Calculations on Ge on Si's site near the interface of SiO2 on Si0.75Ge0.25(110) strained to Si (interface 1, depth 1.1 Å into a-SiO₂, 4 oxygen neighbors) with HISS (remark: one site in one model; shallow levels aren't counted) yield a stable charge across the gap of Si0.75Ge0.25 of 0.00 e.